Compound  Symmetry  Case  Functional  Result
Hf3ZrO8  Amm2  -0.75% biaxial strain in the (001) plane  DFT (PBE)  ΔE vs. the undeformed cell 2.460 meV per atom; mean in-plane normal stress in the tension-positive convention -4.306 GPa
ordered In0.75Ga0.25P  Cm, #8  -0.75% isotropic strain within the (001) plane  DFT (r2SCAN)  electron band mass 0.09 m_0